At the rev-vdW-DF2 level, CH3CH2OH* → CH3CHOH* + H*, Ru(0001), 1.9 chd nm⁻² precoverage (1.59 nm² cell, chd: 1,3-cyclohexadiene) (remark: this method missed its lab check on clean surfaces' barriers; any barrier to entering the layer is left out) shows a saddle-point energy with respect to the gaseous reactant of 0.05 eV.
At the r²SCAN+rVV10//rev-vdW-DF2 level, dissociation of adsorbed SiH3N(CH3)2 into SiH2N(CH3)2* and H* on Ni-terminated δ-Ni2Si(100) (lattice parameters b < a < c) bearing 5.7 Cl atoms per nm² (periodic surface cell of 1.05 square nanometres) (remark: the same calculation in rev-vdW-DF2 missed its lab check on clean surfaces' barriers; the layer rearranges into a higher form than its reference, and a lower one may exist) shows a saddle-point energy with respect to the gaseous reactant of -2.03 eV and a ΔEa,app (covered − clean), with gas-phase reference states of 0.40 eV.
At the RPBE//rev-vdW-DF2 level, the reaction Rh(CH2CHCHCH2)(Cp)* → Rh(CH2CHCHCH)(Cp)* + H* on Rh(111) precovered with 12.7 H per nm² (periodic surface cell of 1.57 square nanometres) shows a saddle-point energy with respect to the gaseous reactant of 1.73 eV.
According to r²SCAN+rVV10//rev-vdW-DF2, SiH2I2(ads) → SiH2I(ads) + I(ads) on TaSi2(10-12) (Si termination, Cl precoverage 9.2 nm⁻²) (periodic surface cell of 1.53 square nanometres) (remark: the same calculation in rev-vdW-DF2 missed its lab check on clean surfaces' barriers; the layer has a lower arrangement that the search missed; the barrier may be too high, as the path starts above the reactants' lowest state; the surface itself rearranges; counts from the reactant's rearranged layer; the top may be too high, as its layer is in a higher form than the reactant's; may include a further rebuilding of the surface; the layer is metastable; DFT didn't follow the whole path) has a saddle-point energy with respect to the gaseous reactant of 2.35 eV.
According to rev-vdW-DF2, the reaction RhCl(CO)2* → Rh(CO)2* + Cl* on Si-terminated MnP-type RhSi(011) (axes b < a < c) precovered with 12.6 Si per nm² (1.58 nm² cell) (remark: this method missed its lab check on clean surfaces' barriers; the saddle has no imaginary mode on a rigid slab; the search may have missed a lower arrangement of the layer; the saddle is mainly another motion than the bond's breaking) has a saddle-point energy with respect to the gaseous reactant of -2.91 eV and a ΔEa,app (covered − clean), with gas-phase reference states of 0.44 eV.
At the RPBE//rev-vdW-DF2 level, the decomposition of surface-bound HCOOH to surface-bound COOH and H on Ir(211) with 9.1 coadsorbed CO per nm² (periodic surface cell of 1.09 square nanometres) (remark: any barrier to entering the layer is left out) shows a saddle-point energy with respect to the gaseous reactant of 1.44 eV.
At the optB88-vdW//rev-vdW-DF2 level, the surface reaction SiH2Cl2* → SiHCl2* + H* on CsCl-type RuSi (110), Ru/Si-terminated, carrying 7.2 Cl per nm² beforehand (periodic surface cell of 0.97 square nanometres) (remark: the same calculation in rev-vdW-DF2 missed its lab check on clean surfaces' barriers; the surface itself rearranges) shows a saddle-point energy with respect to the gaseous reactant of -0.26 eV and a ΔEa,app (covered − clean), with gas-phase reference states of 0.97 eV.
At the RPBE//rev-vdW-DF2 level, scission of surface-bound CoH(PF3)4 into surface-bound CoH(PF3)3 and PF3 on the Co/Si termination of CoSi2(110) shows a saddle-point energy with respect to the gaseous reactant of 2.01 eV.
According to rev-vdW-DF2, the reaction Ti(N(CH3)2)3(Cp)* → Ti(N(CH3)2)3* + (Cp)* on Si-terminated C54-TiSi2(111) precovered with 8.8 Cl per nm² (periodic surface cell of 1.82 square nanometres) (remark: this method missed its lab check on clean surfaces' barriers; the surface itself rearranges; counts from the reactant's rearranged layer; may include a further rebuilding of the surface; a lower path may have been missed) has a saddle-point energy with respect to the gaseous reactant of 0.97 eV.
At the rev-vdW-DF2 level, the reaction Nb(CH3)3Cl2* → Nb(CH3)2Cl2* + CH3* on Si-terminated NbSi2(10-12) precovered with 6.5 CH3 per nm² (periodic surface cell of 1.53 square nanometres) (remark: this method missed its lab check on clean surfaces' barriers; the barrier may be far too high, as the path may not begin at the reactant's lowest pose; the saddle has no imaginary mode on a rigid slab; the surface itself rearranges; the layer rearranges into a higher form than its reference, and a lower one may exist; may include a further rebuilding of the surface) shows a saddle-point energy with respect to the gaseous reactant of 0.96 eV.
According to rev-vdW-DF2, the reaction Ru(tmm)(CO)3* → Ru(CH2C(CH)CH2)(CO)3* + H* on Al-terminated RuAl(100) precovered with 22.3 Ru per nm² (1.61 nm² cell, tmm: trimethylenemethane) (remark: this method missed its lab check on clean surfaces' barriers; the program warned about an electronic state; the search may have missed a lower arrangement of the layer) has a saddle-point energy with respect to the gaseous reactant of -5.04 eV.
According to optB88-vdW//rev-vdW-DF2, the decomposition of surface-bound CH3CH(CH3)OH to surface-bound CH3CH(CH2)OH and H on Mo(110) with 2.7 coadsorbed CH2CHCH2 per nm² (periodic surface cell of 1.12 square nanometres) (remark: the same calculation in rev-vdW-DF2 missed its lab check on clean surfaces' barriers; any barrier to entering the layer is left out) has a saddle-point energy with respect to the gaseous reactant of 0.23 eV.
At the RPBE//rev-vdW-DF2 level, the surface reaction AlI3(ads) → AlI2(ads) + I(ads) on Al/Rh-terminated RhAl(110) with 15.8 Rh adatoms per nm² (periodic surface cell of 1.01 square nanometres) (remark: the surface itself rearranges) shows a saddle-point energy with respect to the gaseous reactant of -2.90 eV.
At the RPBE//rev-vdW-DF2 level, the reaction AlH3(N(CH3)3)* → AlH3* + N(CH3)3* on Al/Ni-terminated NiAl(110) precovered with 2.4 dmap per nm² (1.64 nm² cell, dmap: 1-dimethylamino-2-propoxide) (remark: the layer has a lower arrangement that the search missed; the barrier may be far too high, as the path may not begin at the reactant's lowest pose; any barrier to entering the layer is left out) shows a saddle-point energy with respect to the gaseous reactant of 0.45 eV.
According to optB88-vdW//rev-vdW-DF2, the reaction AlI3* → AlI2* + I* on Al-terminated θ-CuAl2(001) precovered with 2.2 acac per nm² (1.83 nm² cell, acac: acetylacetonate) (remark: the same calculation in rev-vdW-DF2 missed its lab check on clean surfaces' barriers; the layer has a lower arrangement that the search missed; the surface itself rearranges; the layer rearranges into a higher form than its reference, and a lower one may exist) has a saddle-point energy with respect to the gaseous reactant of -1.34 eV.
At the optB88-vdW//rev-vdW-DF2 level, the reaction Co(iPr-dad)2* → Co(CH3CH(CH3)NCHCNCH(CH3)CH3)(iPr-dad)* + H* on Co/Si-terminated CoSi(100) precovered with 1.9 N(CH3)2 per nm² (1.56 nm² cell, iPr-dad: 1,4-diisopropyl-1,4-diazabutadiene) (remark: the same calculation in rev-vdW-DF2 missed its lab check on clean surfaces' barriers; any barrier to entering the layer is left out) shows a saddle-point energy with respect to the gaseous reactant of -1.11 eV.